Simulation summary

aqueous [Y(C3H2O4)2(H2O)5]⁻, square antiprismatic, singlet, ligand bound by 3 carboxyl O; ligand, in any protonation state: malonate by ωB97M-V/SMD//B3LYP-D4 with no outer waters -> E$_{HOMO}$ -9.725 eV, LUMO level (possibly a diffuse orbital) 0.593 eV, solvation energy ΔE$_{solv}$ in implicit solvent -473.6 kJ mol⁻¹, electric dipole moment with respect to the center of mass 21.19 D